Computed values

At the LAK on r2SCAN geometries level, an In atom (neighbours O at 2.04, 2.06, 2.13, 2.17 and 2.27 Å; nearest metal Zn at 3.05 Å; 3.22 Å from the defect) at an O vacancy (charge +1; the missing O was bonded to 1 In and 2 Ga; nearest metals Ga at 1.8 Å, Ga at 2.0 Å, In at 2.5 Å, In at 3.2 Å and Ga at 3.7 Å) in amorphous phase of InGaZnO4 (3 K/ps quench) (remark: not checked against measurements; a learned potential made the glass; the isotropic part lacks core polarization; this form is never the stable one in HSE06) shows an isotropic ¹¹⁵In hyperfine coupling of -39.6 MHz, a principal ¹¹⁵In hyperfine value (smallest in size) of -37.8 MHz, a principal ¹¹⁵In hyperfine value (middle in size) of -38.7 MHz and a principal ¹¹⁵In hyperfine value (largest in size) of -42.2 MHz.